With r2SCAN with independent particles and HSE06's gap, at 589 nm, we obtain for Rb2CuTaS4 in Fddd a double refraction at 589 nm (if that is longer than the direct-gap wavelength) of 0.230 and a n at 589 nm (for ħω < direct Eg) of 2.21. Calculations on LiScIn₂Cl₆ in Fm3̄m, no. 225 with r2SCAN+rVV10 with independent particles and HSE06's gap, at 589 nm yield a double refraction at 589 nm (if that is longer than the direct-gap wavelength) of 0.000 and a n at 589 nm (for ħω < direct Eg) of 2.09. With r2SCAN with independent particles and HSE06's gap, at 589 nm, we obtain for Ba3MgTe2F4 in I-4m2 a double refraction at 589 nm (if that is longer than the direct-gap wavelength) of 0.067 and a n at 589 nm (for ħω < direct Eg) of 2.11. Calculations on AuSbO4 in Cmmm with r2SCAN+rVV10 with independent particles and HSE06's gap, at 589 nm yield a double refraction at 589 nm (if that is longer than the direct-gap wavelength) of 0.491 and a n at 589 nm (for ħω < direct Eg) of 2.21. With r2SCAN with independent particles and HSE06's gap, at 589 nm, we obtain for pseudobrookite-type Al₂TiO₅ a double refraction at 589 nm (if that is longer than the direct-gap wavelength) of 0.110 and a n at 589 nm (for ħω < direct Eg) of 1.95. Calculations on TiNbSbO6 in C2 with r2SCAN with independent particles and HSE06's gap, at 589 nm yield a double refraction at 589 nm (if that is longer than the direct-gap wavelength) of 0.112 and a n at 589 nm (for ħω < direct Eg) of 2.47. Calculations on TcO₃F in P2₁/c, no. 14 with r2SCAN+rVV10 with independent particles and HSE06's gap, at 589 nm yield a double refraction at 589 nm (if that is longer than the direct-gap wavelength) of 0.464 and a n at 589 nm (for ħω < direct Eg) of 2.35. Calculations on Nb₂O₅ in P2/m, no. 10 with r2SCAN with independent particles and HSE06's gap, at 589 nm yield a double refraction at 589 nm (if that is longer than the direct-gap wavelength) of 0.410 and a n at 589 nm (for ħω < direct Eg) of 2.46. Calculations on TcSO6F in P21/c with r2SCAN+rVV10 with independent particles and HSE06's gap, at 589 nm yield a double refraction at 589 nm (if that is longer than the direct-gap wavelength) of 0.328 and a n at 589 nm (for ħω < direct Eg) of 1.99. With r2SCAN with independent particles and HSE06's gap, at 589 nm, we obtain for Ba3BeO3Te in P63/mmc a double refraction at 589 nm (if that is longer than the direct-gap wavelength) of 0.081 and a n at 589 nm (for ħω < direct Eg) of 2.06. Calculations on Cs₂Br₅Cl in P2₁/m, no. 11 with r2SCAN+rVV10 with independent particles and HSE06's gap, at 589 nm yield a double refraction at 589 nm (if that is longer than the direct-gap wavelength) of 0.796 and a n at 589 nm (for ħω < direct Eg) of 2.13. With r2SCAN+rVV10 with independent particles and HSE06's gap, at 589 nm, we obtain for Li2MgZnN2 in R3m a double refraction at 589 nm (if that is longer than the direct-gap wavelength) of 0.014 and a n at 589 nm (for ħω < direct Eg) of 2.32. With r2SCAN with independent particles and HSE06's gap, at 589 nm, we obtain for Zn₂GeS₄ in I4̄, no. 82 a double refraction at 589 nm (if that is longer than the direct-gap wavelength) of 0.031 and a n at 589 nm (for ħω < direct Eg) of 2.49. Calculations on SnOF₂ in C2/c, no. 15 with r2SCAN+rVV10 with independent particles and HSE06's gap, at 589 nm yield a double refraction at 589 nm (if that is longer than the direct-gap wavelength) of 0.134 and a n at 589 nm (for ħω < direct Eg) of 1.69. With r2SCAN with independent particles and HSE06's gap, at 589 nm, we obtain for Sn₅O₂(PO₄)₂ in C2, no. 5 a double refraction at 589 nm (if that is longer than the direct-gap wavelength) of 0.146 and a n at 589 nm (for ħω < direct Eg) of 2.17. Calculations on SnC₂O₄ in C2/c, no. 15 with r2SCAN+rVV10 with independent particles and HSE06's gap, at 589 nm yield a double refraction at 589 nm (if that is longer than the direct-gap wavelength) of 0.146 and a n at 589 nm (for ħω < direct Eg) of 1.90. Calculations on Ti₂SnO₅ in P2₁/c, no. 14 with r2SCAN with independent particles and HSE06's gap, at 589 nm yield a double refraction at 589 nm (if that is longer than the direct-gap wavelength) of 0.048 and a n at 589 nm (for ħω < direct Eg) of 2.56. With r2SCAN with independent particles and HSE06's gap, at 589 nm, we obtain for CsF₃ in R3̄m, no. 166 a double refraction at 589 nm (if that is longer than the direct-gap wavelength) of 1.175 and a n at 589 nm (for ħω < direct Eg) of 1.90. Calculations on K₃Nb₃O₆(BO₃)₂ in P31m, no. 157 with r2SCAN with independent particles and HSE06's gap, at 589 nm yield a double refraction at 589 nm (if that is longer than the direct-gap wavelength) of 0.001 and a n at 589 nm (for ħω < direct Eg) of 2.03. Calculations on CuP₄S₃Br in P1̄, no. 2 with r2SCAN+rVV10 with independent particles and HSE06's gap, at 589 nm yield a double refraction at 589 nm (if that is longer than the direct-gap wavelength) of 0.259 and a n at 589 nm (for ħω < direct Eg) of 2.57. With r2SCAN with independent particles and HSE06's gap, at 589 nm, we obtain for Nb9O21(PO4) in I-4 a double refraction at 589 nm (if that is longer than the direct-gap wavelength) of 0.019 and a n at 589 nm (for ħω < direct Eg) of 2.23. With r2SCAN with independent particles and HSE06's gap, at 589 nm, we obtain for SnSbSF₃ in P1, no. 1 a double refraction at 589 nm (if that is longer than the direct-gap wavelength) of 0.222 and a n at 589 nm (for ħω < direct Eg) of 2.17. Calculations on SrZnO₂ in Pnma, no. 62 with r2SCAN with independent particles and HSE06's gap, at 589 nm yield a double refraction at 589 nm (if that is longer than the direct-gap wavelength) of 0.043 and a n at 589 nm (for ħω < direct Eg) of 1.94. Calculations on Na₄TiS₄ in Pnma, no. 62 with r2SCAN+rVV10 with independent particles and HSE06's gap, at 589 nm yield a double refraction at 589 nm (if that is longer than the direct-gap wavelength) of 0.048 and a n at 589 nm (for ħω < direct Eg) of 2.17.